| Compound | Symmetry | Functional | Density of states within about 0.4 eV of the Fermi level [states/eV per atom] |
|---|---|---|---|
| Mg9LaY2 | R-3m | HSE | 0.694 |